First-principles data

ordered Sn0.375Ge0.625 (I-42m)
functional: r²SCAN
remark: doubtful: the cell and its end members may not have kept one structure
energy of mixing from Sn and Ge in the I41/amd structure: 31.45 meV/atom

ordered Sn0.125Ge0.875 (I-42m)
functional: HISS
remark: doubtful: the cell and its end members may not have kept one structure
energy of mixing from Sn and Ge in the I41/amd structure: 19.86 meV/atom